Ru3Ni2 (space group Immm); WC (remark: doubtful: it includes the strain energy of another functional's geometry); formation energy per atom 0.1 eV atom⁻¹
Sc5GaN6 (space group C2/m); GGA-PBEsol; average Ga-site bond length (6 nearest neighbors) 2.197 angstrom
B4 ZnO; DFT-LDA; theoretical lowest direct bandgap 0.809 eV [measured: band gap = 3.2 eV (300 K)]
BeZn2 (space group Amm2); MACE-MPA-0 (machine-learned potential); formation energy per atom 0.2 eV atom⁻¹